Calculated properties

r2SCAN+rVV10 gives C8H8Cl4N4Zn [Cmcm] a bulk over shear modulus of 2.73, a longitudinal sound speed of 3.76 km/s, a transverse sound speed of 1.87 km/s, a mean sound speed of 2.09 km/s, a Debye temperature of 274 K and a minimum lattice thermal conductivity of 0.80 W/(m K).
r2SCAN+U gives Ag<sub>2</sub>NiCrF<sub>7</sub> weberite a bulk over shear modulus of 2.92, a longitudinal sound speed of 4.91 km/s, a transverse sound speed of 2.38 km/s, a mean sound speed of 2.67 km/s, a Debye temperature of 338 K and a minimum lattice thermal conductivity of 0.97 W/(m K).